Simulation summary

GaAs [F-43m], in shear on (110) along [1-10], other stresses relaxed by HSE06 on r²SCAN geometries (remark: the same calculation in r2SCAN missed its lab check; another distortion may set in much earlier) => estimated ideal shear strength (ISS) at the peak strain from r2SCAN 7.71 GPa
YZn12 [#139], cell and coordinates from the r²SCAN meta-GGA by PBEsol => ρλ along the a axis at constant λ 19.7 ×10⁻¹⁶ Ω m², ρλ along the c axis at constant λ 11.3 ×10⁻¹⁶ Ω m², resistivity scaling figure of merit ρλ (constant-λ approximation, from orientation-averaged σ) 15.8 ×10⁻¹⁶ Ω m²
O_i near the a-Al2O3/a-InGaZnO4 interface, depth of 0.5 Å in amorphous InGaZnO4 from interface 1, 1 O neighbor(s) in charge state +2, 2 Ga and 1 Zn neighbor(s) in charge state -2, E_F = E_VBM of a-InGaZnO4, referenced to molecular O2 by HSE06 (remark: one site in one model; includes a wider rearrangement of the stack; the defect moves or rebonds away from this site; not checked against measurements) => formation energy (q = -1) 3.26 eV
rock salt GaN with Hf on 18.8% of the cation sites and compensating vacancies on 6.25% of the cation sites, stress-free, one quasi-random Ga36Hf9N48 cell by r²SCAN (remark: the same calculation in r2SCAN+rVV10 missed its lab check) => energy difference from the wurtzite phase, E − E_wurtzite 469.3 meV per formula unit
unsupported (110) nanosheet comprising 6 cationic layers of t-HfO2 (P42/nmc), indexed with a = 3.6 Å, b = 3.6 Å, c = 5.2 Å, coverage of 3 H2O per 26 Å² on each surface by r²SCAN+rVV10 (remark: not checked against measurements) => surface stress σ_s parallel to the 5.04 Å side of the cell (+ tensile, − compressive) -0.90 N/m, surface stress perpendicular to the 5.04 Å cell edge (tensile positive) 0.25 N/m, shear surface stress along the 5.04 Å cell edge (absolute value) 0.01 N/m
a-SiO2 with a low mass density, one Cl2 molecule, most favorable site in one cell, center to nearest glass atom 3.65 Å before insertion, shortest contact after insertion 2.79 Å for Cl–O, no thermal motion by r²SCAN+rVV10 (remark: the glass is a bond-switching model) => net Bader charge on the molecule -0.02 e, length of the intramolecular bond (r_intra) 1.991 angstrom, maximum atomic displacement of the glass 0.02 angstrom, strain energy E_strain of the host glass 0.01 eV
gaseous GeH2(OMe)2, name: dimethoxygermane by ωB97X-D3(BJ) => distance from central Ge to ligand H 1.533 angstrom, distance from central Ge to ligand O 1.773 angstrom, ∠H–Ge–H 117 °, H-Ge-O bond angle (min.) 105 °, maximum bond angle θ(H-Ge-O) 111 °, ∠O–Ge–O 109 °
aqueous [HfF4(OH)2]²⁻, octahedral, singlet by B3LYP-D4/C-PCM with no outer waters => oxygen–hydrogen bond length for the most positive hydrogen 0.966 angstrom, ZPE 77.2 kJ mol⁻¹, coordination number of Hf 6
β-silicon nitride, interstitial Ta atom (Ta_i), charge +2, spin 3/2, about S6 symmetry, nucleus: Si with 4 N at 1.72 to 1.74 Å, 4.55 Å from the atom with the most spin, mean of 6 alike by HSE06 (remark: the isotropic part lacks core polarization) => ²⁹Si HFC A_xx (principal value of smallest magnitude) -0.15 MHz, ²⁹Si principal hyperfine coupling constant (intermediate in magnitude) -0.42 MHz, ²⁹Si A-tensor eigenvalue of greatest magnitude -0.63 MHz
the reaction Ir(CH2CHCH2)2(CH2CHCH)* → Ir(CH2CHCH2)2* + CH2CHCH* on Si-terminated IrSi(011) (axes b < a < c) by r²SCAN+rVV10//rev-vdW-DF2 (remark: the same calculation in rev-vdW-DF2 missed its lab check) => energy barrier for the surface reaction from the adsorbed initial state 0.82 eV
O vacancy in a-Ga2O3, sample #5, 180 atoms by HSE06 (remark: a learned potential made the glass; not checked against measurements) => activation energy for long-range migration out of the deepest trap site, charge +2 2.12 eV
Co native oxide surface model: wurtzite CoO(0001), 5.7 OH/nm², all bridging, reaction C5H7O2* + H2 → Hacac + H* at a full inhibitor layer of acetylacetone (enol) (bound by Hacac + OH* → C5H7O2* + H2O; 2.8 per nm²), 1.40 nm² supercell by r²SCAN+rVV10 => length of the H-Co bond created by the reaction, measured in the product 1.59 angstrom